Computed values

compound	symmetry	functional	remark	formation energy [eV per atom]
F2FeO3Re	Cmcm	PBE+U	-	-2.17
ReSTe	R3m	LDA+SOC	doubtful: it includes the strain energy of another functional's geometry	-0.09
Ag2BN2Na	I4/mmm	PET-OMat-S (machine-learned potential)	-	0.09
Ba2MnO3	C2/c	PBE+U	-	-2.62